DFT results

## trigonal Zn3Se2Te (space group P3m1), chlorine replacing selenium (site 1 of 2), 1 out of 8
HSE06 results
theoretical widest DOS gap near the Fermi level E_F: 1.237 eV
theoretical energy gap between occupied and unoccupied states: 0.000 eV

## Ba2CuO3 (space group Immm), N substituting for O (next to 2 Cu), 1 in 15
SevenNet-l3i5 (machine-learned potential) results
energy of substitution: 3.96 eV